DFT results

Calculations on Cr4V2O9 (P-3c1, trigonal) with HSE06 yield a computed least direct gap of 2.94 eV.
Calculations on Rb3TlPu3Se8 (R-3m, rhombohedral) with r²SCAN+rVV10 yield a states at Fermi level with spin-orbit coupling of 0.84 per eV per atom.
Calculations on SrPbGeO5 (C2/c, monoclinic) with r²SCAN yield an energy of formation of -2.0 eV/atom.
Calculations on K2UB2O7 (C2/c, monoclinic) with r²SCAN shifted to the HSE06 gap yield an onset of direct absorption at 1 per μm of 4.62 eV, a computed onset above band gap of 0.37 eV, an onset of direct absorption at 10 per μm of 5.09 eV, a direct absorption at 589 nm of 0.00 per μm and an efficiency of an ideal solar cell 0.5 μm thick by direct absorption of 0.0 %.
Calculations on PdCu2Ag (Cmmm, orthorhombic) with r²SCAN yield an interband ε2 (0.5 eV) of 8.1, an interband ε2 (0.75 eV) of 13, an interband ε2 (1 eV) of 24, an interband ε2 (1.25 eV) of 28, an interband ε2 (1.5 eV) of 23 and an interband ε2 (2 eV) of 14.
With r²SCAN+rVV10, we obtain for Na2ZnPo2 (Ibam, orthorhombic) a field gradient Vzz (Na) of -0.39 ×10²¹ V/m², a field gradient's asymmetry (Na) of 0.64, a quadrupole coupling size (Na) of 0.971 MHz, a highest NQR line (Na) of 0.518 MHz, a field gradient Vzz (Zn) of 0.69 ×10²¹ V/m² and a field gradient's asymmetry (Zn) of 0.52.
Calculations on CdGa2Se2S2 (C2, monoclinic) with r²SCAN+rVV10 yield a mean electron mass of 0.21 m_e.
With r²SCAN, we obtain for AcRhF7 (P21, monoclinic) a field gradient Vzz (Rh) of -24.6 ×10²¹ V/m², a field gradient's asymmetry (Rh) of 0.09, a field gradient Vzz (Ac) of 30.0 ×10²¹ V/m² and a field gradient's asymmetry (Ac) of 0.15.
With r²SCAN, we obtain for ordered Rb0.5K0.5ClF (I4mm, tetragonal) a field gradient Vzz (Rb) of 3.78 ×10²¹ V/m², a field gradient's asymmetry (Rb) of 0.00, a quadrupole coupling size (Rb) of 12.2 MHz, a highest NQR line (Rb) of 6.11 MHz, a field gradient Vzz (K) of 0.41 ×10²¹ V/m² and a field gradient's asymmetry (K) of 0.00.
With r²SCAN, we obtain for pseudobrookite-type Ga2TiO5 an elastic constant (C11) of 323 GPa, an elastic constant (C12) of 183 GPa, an elastic constant (C13) of 172 GPa, an elastic constant (C22) of 303 GPa, an elastic constant (C23) of 87.6 GPa and an elastic constant (C33) of 252 GPa.
With r²SCAN+rVV10, we obtain for Na3SbTe3 (P213, cubic) an electrons per atom (filled shells, Sb 5s) of 1.8, a band centre from the valence band top (filled shells, Sb 5s) of -8.62 eV, an electrons per atom (filled shells, Sb 5p) of 2.9, an electrons per atom (filled shells, Te 5s) of 1.8, a band centre from the valence band top (filled shells, Te 5s) of -9.95 eV and an electrons per atom (filled shells, Te 5p) of 4.8.
Calculations on ScNi4Zn8 (I4/mmm, tetragonal) with r²SCAN yield an elastic constant (C11) of 252 GPa, an elastic constant (C12) of 66.4 GPa, an elastic constant (C13) of 72.7 GPa, an elastic constant (C33) of 233 GPa, an elastic constant (C44) of 54.7 GPa and an elastic constant (C66) of 27.6 GPa.
With r²SCAN, we obtain for Sc4RhPd2 (Cmmm, orthorhombic) a unscreened plasma energy of free electrons of 4.07 eV, a least unscreened plasma energy over polarisations of 2.94 eV, a lowest plasmon of 10.96 eV, a plasmonic quality −ε1/ε2 at 633 nm of 0.47, a sunlight absorbed by an opaque piece of 43 % and a daylight through a 10 nm film of 42 %.
With r²SCAN, we obtain for CsHgHF6 (Cm, monoclinic) an electrons per atom (filled shells, Cs 5p) of 6.0, a band centre from the valence band top (filled shells, Cs 5p) of -4.62 eV, an electrons per atom (filled shells, Hg 5d) of 9.1, a band centre from the valence band top (filled shells, Hg 5d) of -6.56 eV, an electrons per atom (filled shells, H 1s) of 0.3 and a band centre from the valence band top (filled shells, H 1s) of -5.23 eV.
With HSE06, we obtain for NaTl2InCl4 (P2/m) a computed band gap of 2.0 eV.
Calculations on TlBaSrYCu2O7 (Pm) with r²SCAN yield a volume of 14 Å³/atom.